Simulation summary

Compound, Symmetry, Case, Method, Remark, Surface energy per unit area [J m-2]
hexagonal Tc2Ru3C, P-6m2, (0001) face, DFT (r2SCAN), -, 2.77
triclinic AgAlSi2AsP3, P1, (111) face, DFT (r2SCAN), may be polar, 0.83
tetragonal YCoC, P42/mmc, (110) face, DFT (r2SCAN), -, 2.24
monoclinic NaCaPbInSe4, C2/c, (20-1) face, DFT (r2SCAN), perhaps lowered by a distortion, 0.46
tetragonal ScMnPd2, P4/mmm, (101) face, DFT (r2SCAN), -, 1.58
orthorhombic Nb3W, Cmme, (118) face, DFT (r2SCAN), -, 2.51
YBeSi2, Cmcm, (131) surface, r2SCAN+rVV10, -, 0.95
Ga3AsS3, Cm, (11-2) surface, r2SCAN+rVV10, -, 0.73
Sr6Sn2NF, Fm-3m, (331) surface, DFT (r2SCAN), may be polar, 0.76
cubic Bi3Rh3O11, Pn-3, (100) face, DFT (r2SCAN), -, 0.99
hexagonal KAl2GeAs, P63mc, (0001) face, r2SCAN+rVV10, may be polar, 0.57
triclinic BaPbLa2Ga2O8, P-1, (01-1) face, DFT (r2SCAN), -, 0.69